First-principles data

rev-vdW-DF2 gives TiCo4Ir [F-43m] a volume of 12 Å³ per atom.